{"formula": "clean monoclinic ZrO2(001) slab", "xc": "PBEsol ΔSCF on r2SCAN+rVV10 geometries", "remark": "its lab check passed, but had no case like this; the surface is metastable, as it has a lower form; its calibration, in a metal, may not carry over", "Zr 3d5/2 core-electron binding energy (CEBE) in the slab interior at ~5 Å depth, referred to vacuum and anchored to one measured line [eV]": 186.89}